Computed values

asymmetric 44.4° grain boundary (1 -11 5)/(-1 -1 1) (Σ21) in fluorite CoSi2 by DFT (r2SCAN) -> areal excess volume 0.25 Å, nearest-neighbour Si–Si spacing (minimum) 2.33 Å, minimum Si-Co internuclear distance 2.17 Å, nearest-neighbour Co–Co spacing (minimum) 2.60 Å
asymmetric 60° grain boundary (0 -1 3)/(3 -2 3) in D023 Al3Zr by DFT (r2SCAN) -> areal excess volume 0.29 Å, nearest-neighbour Al–Al spacing (minimum) 2.46 Å, minimum Al-Zr internuclear distance 2.72 Å, nearest-neighbour Zr–Zr spacing (minimum) 3.50 Å
the asymmetric 52.2° grain boundary (5 -11 3)/(-5 -9 7) (Σ31) in CsCl-type RuAl by DFT (r2SCAN) (remark: a lower structure may exist; without spin, though a magnetic state lies lower) -> areal excess volume 0.31 Å, nearest-neighbour Al–Al spacing (minimum) 2.52 Å, minimum Al-Ru internuclear distance 2.29 Å, nearest-neighbour Ru–Ru spacing (minimum) 2.43 Å
Ni-rich antiphase boundary on (1 1 1) with displacement vector 1/2[1 0 0] in fluorite NiSi2 by DFT (r2SCAN) -> excess volume per area (against the perfect crystal with as many atoms) -0.34 Å, nearest-neighbour Si–Si spacing (minimum) 2.66 Å, minimum Si-Ni internuclear distance 2.29 Å, nearest-neighbour Ni–Ni spacing (minimum) 2.77 Å
the asymmetric 40.5° grain boundary (5 -14 3)/(-5 -13 6) (Σ23) in bcc Nb by DFT (r2SCAN) (remark: may depend on the cell's size) -> areal excess volume 0.17 Å, nearest-neighbour Nb–Nb spacing (minimum) 2.53 Å
the extrinsic stacking fault on (1 1 1) with displacement vector 1/6[1 1 -2] on each of two planes in fcc Rh by DFT (r2SCAN) -> areal excess volume 0.01 Å, nearest-neighbour Rh–Rh spacing (minimum) 2.68 Å
asymmetric 46.4° grain boundary (12 -11 5)/(16 -3 -5) (Σ29) in L12 Al3Sc by DFT (r2SCAN) -> areal excess volume 0.43 Å, nearest-neighbour Al–Al spacing (minimum) 2.52 Å, minimum Al-Sc internuclear distance 2.65 Å, nearest-neighbour Sc–Sc spacing (minimum) 2.97 Å
the asymmetric 52.2° grain boundary (3 -4 0)/(2 -11 10) (Σ75) in CsCl-type RhAl by DFT (r2SCAN) -> areal excess volume 0.48 Å, nearest-neighbour Al–Al spacing (minimum) 2.55 Å, minimum Al-Rh internuclear distance 2.31 Å, nearest-neighbour Rh–Rh spacing (minimum) 2.64 Å